Simulation summary

compound  symmetry  system  method  result
Mg$_2$AlVO$_6$  R3  -  PBEsol  lowest zone-center optical phonon frequency (negative if imaginary) 239.2 1/cm; mean high-frequency relative permittivity 4.907; directionally averaged long-wavelength refractive index 2.215; n$_e$ − n$_o$ -0.177
W$_4$Cr$_9$  R$\bar{3}$m  biaxial ε$_∥$ = -2.4%, (0001) plane  r2SCAN  unit-cell parameter a 4.608 Å; c 26.50 Å; volumetric mass density 12.30 g/cm³; mean nearest-neighbour distance 2.417 Å; minimum distance from W to its nearest neighbors 2.660 Å; maximum first-shell bond length around tungsten 2.898 Å
ZnHgS$_2$  P2$_1$/m  lattice fixed to that of CdHgS$_2$  GLLB-SC  m$_e$* 0.22 m0
Cu$_2$SiTe$_4$  I$\bar{4}$2m  -  PBEsol  ΔH$_f$ 0.0 eV atom⁻¹
KCdCrBr$_6$  P312  -  HLE17  net magnetization 0.3 μB/atom
CI2OS  P21/c  -  LDA  calculated direct band gap 1.644 eV
Ag$_2$ZnGeSe$_3$Te  Cm  -  HSE06  calculated bandgap 0.6 eV
Ba$_2$Lu$_2$Se$_5$  Ima2  -  PBEsol  calculated direct band gap 1.462 eV
MgAuB$_4$  P6/mmm  -  LDA  N(E) within ~0.2 eV of E$_F$ 0.294 states/eV per atom
LaCuO2  P63/mmc  -  SevenNet-0 (machine-learned potential)  VRH shear modulus G 23.76 GPa; Young's modulus (Voigt–Reuss–Hill average) 65.91 GPa; second-order elastic constant C$_{11}$ 139.3 GPa; second-order elastic constant C$_{12}$ 67.42 GPa; second-order elastic constant C$_{13}$ 71.19 GPa; second-order elastic constant C$_{33}$ 182.2 GPa
InAlTe$_2$  Cm  +1.5% axial strain in the [100] direction  HSE06  cell volume per atom 33 Å3/atom
SrMgLiSi$_2$  P4$_2$/mmc  lattice fixed to that of SrMgZnSi$_2$  PBEsol  N(E) within ~0.2 eV of E$_F$ 0.252 states/eV per atom; VRH shear modulus G 41.33 GPa; Young's modulus (Voigt–Reuss–Hill average) 100.6 GPa; second-order elastic constant C$_{11}$ 98.72 GPa; second-order elastic constant C$_{12}$ 34.47 GPa; second-order elastic constant C$_{13}$ 40.53 GPa